Computed values

Task: estimate the optB88-vdW result for monoclinic Nb5V (010) [C2/m, #12] (20.4 Å slab).
Answer: WF 4.8 eV

Task: estimate the HSE result for neutral tellurium on the molybdenum site (TeMo) (site 1 of 3) in monoclinic Mo3Se6TaTe2 [Cm, #8] (24-atom supercell, elemental reference states) (remark: doubtful: it includes the strain energy of another functional's geometry).
Answer: defect formation energy 4.2 eV

Task: estimate the MS-PBEl result for tetragonal In2Ru [P4/mmm, #123].
Answer: density of states within about 0.4 eV of the Fermi energy 0.462 states/eV per atom

Q: What does r²SCAN+rVV10 give for a 2D sheet of monoclinic ordered MoSe0.5Te1.5 [C2/m, #12] (1 monolayer)?
A: The ΔHf is -0.3 eV/atom.

Q: What does DFT-LDA give for orthorhombic Bi2Ca2Cd (100) [Cmc21, #36] (9.5 Å slab)?
A: The calculated Eg (direct) is 0.212 eV.

Q: What does TM give for orthorhombic Al3GeW2 [Amm2, #38] (remark: doubtful: it includes the strain energy of another functional's geometry)?
A: The excess enthalpy over a mechanical mixture of I4/mmm WGe2 and I4/mmm WAl2 is -30.72 meV per atom.

Task: estimate the GGA-PBEsol result for rhombohedral Al7La6 (10-11) [R-3m, #166] (14.9 Å slab).
Answer: WF 3.0 eV

Task: estimate the r²SCAN result for hexagonal Au3Cu3Ga (0001) [P63/m, #176] (11.2 Å slab).
Answer: density of states within about 0.2 eV of the Fermi energy 0.317 states/eV per atom

Q: What does r²SCAN give for a gallium-on-tin substitution (GaSn) (next to 5 S and 1 Te) in monoclinic S6SeSn4Te [Cm, #8] (on 1 of 8 sublattice sites)?
A: The cell parameter a is 12.90 Å, the cell parameter along the b axis is 7.675 Å, the cell parameter along the c axis is 7.354 Å, the average distance from the impurity site to the 6 nearest atoms is 2.593 Å and the relative change in mean atomic volume is -2.440 %.

Task: estimate the GGA-PBEsol result for neutral cobalt on the zinc site (CoZn) in cubic CoY2Zn [Fm-3m, #225] (32-atom supercell, elemental reference states) (remark: doubtful: the cells may be in different spin or electronic states, so their differences needn't come from the stated change).
Answer: defect formation energy 0.5 eV

Task: estimate the r²SCAN result for tetragonal NbTiV [P4/nmm, #129].
Answer: cell parameter a 3.200 Å, cell parameter along the c axis 9.484 Å, volumetric mass density 6.556 g/cm³, avg. NN distance rNN 2.694 Å and min. internuclear distance 2.516 Å

Task: estimate the HISS result for the (010) surface of MgHgS2 [Cm] (5.7 Å film).
Answer: electron affinity χ 3.1 eV

Task: estimate the TASK result for trigonal Al3Mo2Zn9 [P-3m1, #164].
Answer: density of states within about 0.4 eV of the Fermi energy 0.244 states/eV per atom

Task: estimate the GGA-PBEsol result for orthorhombic In2MgSr8 (001) [Immm, #71] (16.1 Å slab).
Answer: surface energy 0.5 J m⁻²

Q: What does HSE give for tetragonal Ba2CaCu2O6Zn (101) [P4/mmm, #123] (11.0 Å slab) (remark: doubtful)?
A: The WF is 3.3 eV.

Q: What does DFT-LDA give for a gallium-on-mercury substitution (GaHg) (site 2 of 2) in monoclinic ordered Hg0.6Zn0.4Te [C2, #5] (on 1 of 9 sublattice sites) (remark: doubtful: it includes the strain energy of another functional's geometry)?
A: The substitutional energy is 0.4 eV.

Q: What does HSE give for cubic Na3NbSe4 (001) [I-43m, #217] (14.7 Å slab)?
A: The surface energy is 0.2 J m⁻².

Q: What does r²SCAN give for monoclinic Au4Y (100) [C2/m, #12] (10.0 Å slab)?
A: The WF is 4.6 eV.

Task: estimate the BEEF-vdW result for tetragonal Al2InZn2 (100) [I4/mmm, #139] (5.9 Å slab).
Answer: WF 4.4 eV

Task: estimate the HSE result for cubic BaMnO6SrZr [F-43m, #216] (remark: not the ground state).
Answer: magnetic moment 0.3 μ_B/atom

Q: What does HSE give for a lead-on-gallium substitution (PbGa) in tetragonal Ga2Pt9Ta [P4/mmm, #123] (on 1 of 8 sublattice sites)?
A: The density of states within about 0.4 eV of the Fermi energy is 0.314 states/eV per atom.

Task: estimate the SevenNet-l3i5 (machine-learned potential) result for orthorhombic FH2K3 [Immm, #71].
Answer: compression modulus 22 GPa

Q: What does PET-OMAD-S (machine-learned potential) give for MgCdHg3S5 [R3m]?
A: The lowest zone-centre optic mode frequency (negative when imaginary) is 19.65 cm-1.

Task: estimate the HSE result for a neutral silicon-site vacancy (VSi) (site 2 of 4) in monoclinic Ni3Si4Ti [Pm, #6] (periodic cell with 32 atoms).
Answer: density of states within about 0.4 eV of the Fermi energy 0.360 states/eV per atom